When Ba3Nb2O9Sr (P-3m1, #164) is calculated with DFT (LDA), the calculated minimum direct energy gap is 2.886 eV.